Calculated properties

BaBiInS4 (Pnma)
functional: r2SCAN+rVV10
shear modulus: 27 GPa
elastic modulus (E): 72 GPa

Re3Ir4 (P63/m), (21-30) surface
functional: r2SCAN
vacuum work function: 5.08 eV

Co3 Mn2 Si1 (#65)
functional: r2SCAN
mass per unit volume: 7.81 g/cm³
energy above the convex hull of competing phases: 58 meV/atom
atomization energy per atom: 4.55 eV atom⁻¹
DOS at the Fermi level: 0.41 per eV per atom

magnesium germanium diarsenide (#122)
functional: HSE06
average volume per atom: 24.7 Å3/atom

Mn1 Sb2 Sn1 (#122)
functional: HSE06+D3
calculated minimum direct energy gap: 1.52 eV
mass per unit volume: 5.44 g/cm³

Mg3Pd2Te (I4/mmm)
functional: r2SCAN
net magnetic moment μ: 0.00 Bohr magnetons per atom

Cs2 P2 S6 (#71)
functional: HSE06
calculated minimum direct energy gap: 3.00 eV
calculated E_gap with SO coupling: 2.98 eV

Ac1 Cu4 La1 (001) (#12)
functional: r2SCAN
surface formation energy: 0.90 J/m2

As1 Li1 Sr1 (#62)
functional: r2SCANh
E_form: -1.23 eV atom⁻¹

Fe3 Pt1 (#127)
functional: r2SCAN
maximum local magnetic moment: 3.11 μB
μ_0M: 2.07 T
magnitude of the spin polarisation of the Fermi-level density of states: 59 %
energy of the lowest non-ferromagnetic order relative to the ferromagnetic state: 130 meV per magnetic atom
observed: Fe3 Pt1 (Cu3Au type, Pm-3m): saturation moment per atom 2.24 μB (0 K, ordered state); Fe3 Pt1 (ordered fcc, Pm-3m): ordered moment 2.7 μB (for Fe)

pre-perovskite lead(II) titanate (#87)
functional: DD-r2SCANH with spin-orbit coupling
calculated VBM–CBM gap: 3.99 eV

Ca3 O1 Pb1 (#194), H interstitial
functional: the study of a defect (r2SCAN, against HSE06's band edges)
defect formation energy for a midgap Fermi level, minimized over the allowed atomic chemical potentials: 0.45 eV